{"compound": "C₇H₉NO₂", "space_group": "P-1", "method": "r2SCAN+rVV10", "number of 2p electrons per nitrogen atom in filled states": 3.6, "mean energy of the filled nitrogen 2p states measured from the valence band edge [eV]": -3.46}
{"compound": "TaVSi", "space_group": "P4/nmm", "method": "DFT-r2SCAN", "V quadrupolar coupling constant CQ (absolute value) [MHz]": 2.34, "frequency of the uppermost V NQR line [MHz]": 0.500, "EFG Vzz (Si) [×10²¹ V/m²]": -0.79, "Si quadrupolar asymmetry parameter ηQ": 0.00}
{"compound": "MgInTiCl₆", "space_group": "Cc", "method": "r2SCAN+U+rVV10", "effective hole mass parallel to b [m_e]": 4.8, "hole effective mass mh* at 16° from [100] [m_e]": 11, "hole effective mass mh* at 16° from the (001) normal [m_e]": 19}
{"compound": "Sc₅HfP₆", "space_group": "C2/m", "method": "DFT-r2SCAN", "bare conduction-electron plasma energy Ep [eV]": 3.75, "smallest principal Drude plasma energy ħω_p [eV]": 3.68, "lowest plasmon frequency [eV]": 18.03, "percentage of solar radiation absorbed by an opaque slab [%]": 58, "VLT (10 nm film) [%]": 32, "spectral width of the indefinite-permittivity range [eV]": 0.00}